Computed values

| Formula | Method | Remark | Result |
|---|---|---|---|
| PO* → O* + P* on Si-terminated CoSi2(111) | rev-vdW-DF2 | this method missed its lab check | activation energy from the adsorbed reactant 0.86 eV |
| Cl-transfer step from adsorbed BH2Cl to the W(110) surface, BH2Cl* → BH2* + Cl* | optB88-vdW//rev-vdW-DF2 | the same calculation in rev-vdW-DF2 missed its lab check | activation energy from the adsorbed reactant 0.17 eV; transition-state energy referenced to the vapor-phase reactant -2.53 eV |